- the gas-phase ligand exchange ZrHCl3 + BH3 → ZrH2Cl2 + BH2Cl: ωB97X-D3(BJ) d(Zr-Cl) for the reacting bond of reactant 1 2.31 Å, Mayer bond order of the reacting Zr-Cl bond in the first reactant 1.11, Hirshfeld charge of Zr in the first reactant 0.64 e, B–H bond length (reacting bond, second reactant) 1.20 Å, B–H Mayer bond order in the second reactant (reacting bond) 0.98, Hirshfeld partial charge on the B atom of the second reactant 0.18 e
- trisilylamine adsorbed on bare bixbyite In2O3(111), coverage 0.56 per nm², reacted: split into Si3NH7 (on In and O), H (on O) and H (on In), 2 Si-H bonds opened: rev-vdW-DF2//r2SCAN+rVV10 (remark: not checked against measurements; electrons probably enter the slab's conduction band, so it's sensitive to the cell and method; other products may be lower) reactive adsorption energy from the gas (negative if exothermic) -3.04 eV
- bare rutile TiO2(110), ordered monolayer of the carboxylic acid C7H5F9O2 (R-COOH → RCOO* + H*, R = 1H,1H,2H,2H-perfluorohexyl, H* on a surface anion), 3.49 molecules per nm², 2 per cell: BEEF-vdW on rev-vdW-DF2 geometries (remark: not checked against measurements; sensitive to the slab's thickness; protons moved, so the layer isn't quite the equation's product) SAM formation energy per molecule vs the unfunctionalized surface and gas-phase precursor (negative if exothermic) -1.64 eV
- Ru substituting for Sc at the coincidence interface of Al3Sc(111) with Ti(0001), one solute atom per 0.87 nm², matched at 1:4 surface cells, rotated by 0°, Ti strained by -1.6% and -1.6%: GGA-PBEsol (remark: the same calculation in r2SCAN missed its lab check; an idealized interface, with no sites tried inside the Ti; the conductor would break within itself first) Rice-Wang change in cleavage work per impurity atom (negative when embrittling), impurity left on the Al3Sc side of the cleaved interface 0.25 eV
- magnesium-doped Hf0.5Zr0.5O2, antipolar orthorhombic phase (Pbca), 6.25% of cation sites doped, 3.12% of oxygen sites vacant as compensation, clamped to the polar phase's (001) plane at 0% biaxial strain, in its own lowest orientation, one quasi-random Hf15Zr15Mg2O62 cell: HSE06 on r2SCAN+rVV10 geometries (remark: not checked against measurements) calculated energy band gap (counting any defect levels) 5.35 eV
- aluminium nitride (AlN), Sn substituting for Al (SnAl), charge 0, spin 1/2, about Cs symmetry, nucleus: Al with 4 N at 1.89 to 1.90 Å, 5.24 Å from the atom with the most spin, mean of 2 alike: DD-PBE0 on HSE06 geometries (remark: this charge is never the stable one) ²⁷Al nuclear quadrupole coupling constant (NQCC) 1.69 MHz, N↑ − N↓ in the atom's Voronoi cell 0.003 electrons
- wurtzite ZnO in P63mc, Te on O's site, charge +1, spin 1/2, about C1 symmetry, nucleus: Zn with 3 O at 1.93 to 1.94 Å and 1 Te at 2.53 Å, 2.53 Å from the atom with the most spin: HSE quadrupole coupling constant of ⁶⁷Zn 33.8 MHz, electric field gradient asymmetry parameter 0.27, N↑ − N↓ in the atom's Voronoi cell 0.035 electrons, s-orbital spin population in the atom's PAW sphere -0.002 electrons, atomic p spin population ρp (PAW sphere) 0.006 electrons, d-orbital spin population in the atom's PAW sphere 0.013 electrons
- formerly bare GaN(10-10) after exchanging 2.0 N per nm² for F at 3 F per N, reaction N(surface) + 3 HF(g) → 3 F(surface) + NH3(g), 0.99 nm² cell: r2SCAN+rVV10 (remark: not checked against measurements) average reaction energy from zero to this coverage -3.98 eV, average reaction energy from 1.0 per nm² to this coverage -3.65 eV
- amorphous GaZnO_x (Ga/Zn = 1/5), O atom (bonded to 1 Ga and 2 Zn at 1.83 to 1.98 Å) (the lower in coupling of 2 such), defect-free, quenched sample 5: r²SCAN (remark: such values missed their lab check; a learned potential made the glass) oxygen-17 quadrupolar coupling C_Q -4.94 MHz, quadrupolar asymmetry parameter ηQ 0.77
- polar o-Hf0.5Zr0.5O2 with 6.25% of the cations replaced by Ba and 3.12% of the O sites left vacant as compensation, clamped to the polar phase's (001) plane at +2% biaxial strain, in its own lowest orientation, one quasi-random Hf15Zr15Ba2O62 cell: r²SCAN (remark: not checked against measurements) relative energy (polar Pca2_1 film = 0) -17.5 meV per formula unit
- rearranged form of amorphous SiO2 with OH, then modified (added HCl: 1.4 per nm²), recoil ejection of SiCl(OH) from the surface, kick along the outward normal to the group SiCl(OH) as a whole, which has 2 Si-O bonds to the surface and whose Si lies 2.65 Å below the highest atom, 1.45 nm² cell at 0 K, one trajectory after a recoil of 17.84 eV, the departing fragment being the kicked atoms with any ligands that hung on them, less any that have broken away: r2SCAN molecular dynamics (remark: may be off, as the trajectory didn't conserve energy well; a learned potential made the glass) magnetization inside the outgoing fragment's atomic spheres at 170.2 fs 0.00 Bohr magnetons
- ZnInGaO4 in R3m, As on Zn's site, ordered model, charge +3, no free-carrier scattering, averaged over directions: HSE06 (partly with r2SCAN force constants) + T-matrix and Boltzmann transport (remark: the same calculation in r2SCAN missed its lab check on dopants that give free carriers; the defect's scattering is probably a little low; the real, disordered material conducts heat much less well) threshold defect concentration (50% decrease in lattice thermal conductivity κ_lat, 300 K) 3.7e+20 cm^-3
- aqueous oxidation of the Si-P bond of SiH2(OH)-PH2 (a cluster model of phosphorus-doped silicon) by H2O2 with HF, 3 further explicit waters, etchant at 1 mol/L, its parts already together, multistep oxidation: DLPNO-CCSD(T)/CBS//B3LYP-D4 plus ωB97M-V/SMD solvation (remark: this method missed its lab check) ΔG‡ at 25 °C (maximum rise in G from the reactants or any prior minimum) 85.4 kJ/mol, lg(k/s⁻¹) per bond from Eyring theory at 25 °C and c(preassociated etchant) = 1 mol/L -2.2
- amorphous Ga-Zn oxide (Ga:Zn = 1:2), O atom (bonded to 1 Ga and 3 Zn; 3.72 Å from the defect) at an O vacancy holding two H (charge 0; as two H on metals; the missing O was bonded to 1 Ga and 3 Zn; nearest metals Ga at 1.7 Å, Zn at 2.2 Å, Zn at 2.4 Å, Zn at 2.5 Å and Zn at 3.3 Å): r²SCAN (remark: not checked against measurements; a learned potential made the glass; includes a lasting rearrangement of the glass; with the core hole its sign may differ) O 1s BE shift (initial state only) vs. mean O BE of the defect-free film 0.33 eV, initial-state O 1s core-level shift (CLS) from the same atom's binding energy in the pristine structure 0.04 eV
- the gas-phase dissociative ionization e⁻ + Mn(OH)(hfac) → Mn(hfac) + OH⁺ + 2 e⁻, hfac: hexafluoroacetylacetonato: PBE0-D3(BJ)//ωB97X-D3(BJ) (remark: not checked against measurements) 0 K thermochemical limit for the reaction 17.14 eV
- bare Pt(111), Ga atom (in CH3Ga; bonded to C, and to 3 Pt of the surface) of reacted GaMe3 (split into CH3Ga (on Pt) and 2 × CH3 (on Pt)), coverage 0.94 per nm²: r2SCAN ΔSCF on r2SCAN+rVV10 geometries (remark: not checked against measurements; other products may be lower) work-function-corrected Ga 2p3/2 core-level shift relative to Ga bonded to 3 C in gaseous GaMe3 (adsorbate-free surface Φ added) -1.11 eV, initial-state part of the Ga 2p3/2 shift (relative to Ga bonded to 3 C in gaseous GaMe3, after adding the adsorbate-free surface's work function) 1.98 eV, final-state (screening) part of the Ga 2p3/2 shift (relative to Ga bonded to 3 C in gaseous GaMe3, after adding the adsorbate-free surface's work function) -3.09 eV
- an O vacancy with added H near the interface of amorphous SiO2 on monolayer MoS2, 1.8 Å into the amorphous SiO2 from interface 1: HSE06+D3(BJ) (remark: one site in one model; the passivant doesn't stay bonded at the defect) net magnetic moment (spin only) in charge state +2 1 Bohr magnetons, shortest bond length of the H atom, to S, charge state +2 1.379 Å, intrinsic atomic orbital charge, H atom, q = +2 0.09 e, Hirshfeld spin on the main spin-bearing atom, Mo, q = +2 0.65 Bohr magnetons
- [Ag(C2H3O2)(OH)]− in water, linear, singlet, ligand bound by 1 carboxyl O; ligand, in any protonation state: acetate: B3LYP-D4/C-PCM with 12 explicit outer waters average Ag–O(carboxyl) bond length 2.125 Å, average Ag–O(hydroxide) bond length 2.112 Å, number of H-bonds donated by the solute to the outer waters 0.00, nHB accepted from outer-shell waters 6
- β-phase PbF2(111), reaction Pb* + F* + H2(g) → PbH* + HF(g) at a top Pb atom (originally bonded to 7 F), 1.35 nm² cell: HSE06-D3(BJ)//r2SCAN+rVV10 (remark: not checked against measurements; may include a rearrangement of the surface) reaction energy of the ligand's uptake 1.80 eV
- reaction Ru(EtCp)(dmpd)* → Ru(EtCp)* + dmpd* on Ru(10-15) precovered with 1.2 (EtCp) per nm², 1.69 nm² cell, dmpd: 2,4-dimethylpentadienyl: harmonic transition-state theory on RPBE//rev-vdW-DF2 (remark: may be too fast, as any rise to the separated fragments isn't counted) log10 of the forward rate constant in s⁻¹ at 200 °C 11.4, log10 of the forward rate constant in s⁻¹ at 300 °C 11.6, log10 of the forward rate constant in s⁻¹ at 400 °C 11.8, log10(reaction probability per collision from the gas) at 300 °C, site blocking by the layer ignored -0.3
- [TiCl3(H2O)3](aq), octahedral, doublet: B3LYP-D4/C-PCM with no outer waters maximum harmonic vibrational wavenumber 3815 1/cm
- amorphous In-Ga-Zn-O (In:Ga:Zn = 5:1:6), O atom (bonded to 2 In and 1 Zn at 1.90 to 2.14 Å), defect-free, quenched sample 5: r²SCAN (remark: such values missed their lab check; a learned potential made the glass) oxygen-17 quadrupolar coupling C_Q 2.73 MHz, quadrupolar asymmetry parameter ηQ 0.67
- α-aluminium oxide, Y substituting for Al neighboring C substituting for O (YAl–CO), charge +3, spin 1/2, about C1 symmetry, nucleus: O with 1 C at 1.40 Å and 3 Al at 1.94 to 2.11 Å, 1.4 Å from the atom with the most spin: r2SCAN on HSE06 geometries eQV_zz/h at the ¹⁷O nucleus -7.55 MHz, N↑ − N↓ in the atom's Voronoi cell 0.084 electrons
- interstitial Ni in a-SiOₓ with stoichiometry parameter x = 1.5, charge 0, mean over cells: r²SCAN (remark: the glass is a bond-switching model) net spin moment at the initial site of the migration path 0.0 Bohr magnetons, Ni nearest-neighbor distance before migration 2.11 Å, strain energy of the amorphous host at the initial state of the hop 3.35 eV